DFT results

HSE06 predicts that a Co2Pd6Ni(010) slab (space group Fmmm) (thickness t = 11.1 Å) has a vacuum work function of 4.74 eV.

HSE06 predicts that an YRhAu2(100) slab (space group I4/mmm) (thickness t = 8.0 Å) has a vacuum work function of 3.88 eV.

HSE06 predicts that the (110) surface of Sc5Pd4Al (space group P4/mmm) (9.3 Å film) has a vacuum work function of 3.61 eV.

LDA predicts that an Y2SnC(11-20) slab (space group P63/mmc) (thickness t = 7.2 Å) has a vacuum work function of 2.57 eV.

r²SCAN gives a Mg3Pt2PdGa3(10-10) slab (space group P-62m) (thickness t = 6.0 Å) (remark: doubtful) a vacuum work function of 3.88 eV.

PBEsol predicts that an AgCu5Zn4(110) slab (space group P4/mmm) (thickness t = 4.2 Å) (remark: doubtful: the cells may differ in a second way, such as a distortion that only some of them made, so their differences needn't come from the stated change) has a vacuum work function of 4.53 eV.

PBEsol gives a RhPt2Bi4(001) slab (space group C2/m) (thickness t = 12.1 Å) a vacuum work function of 4.26 eV.

r²SCAN gives a Ru2RhNi2Al5(110) slab (space group P4mm) (thickness t = 6.3 Å) a vacuum work function of 4.80 eV.

r²SCAN gives an YIrGa(001) slab (space group Pnma) (thickness t = 3.8 Å) a vacuum work function of 2.72 eV.

r2SCAN+rVV10 predicts that a Sc2Ni2Si(100) slab (space group Immm) (thickness t = 5.8 Å) has a vacuum work function of 4.05 eV.

PBEsol predicts that a neutral tungsten monovacancy (next to 4 S and 2 Te) in a sheet of NbW2S5Te (27-atom host supercell) (remark: doubtful) has a vacuum work function of 5.12 eV.

r²SCAN predicts that a MgPtGa3(100) slab (space group I4mm) (thickness t = 5.7 Å) (remark: doubtful) has a vacuum work function of 4.00 eV.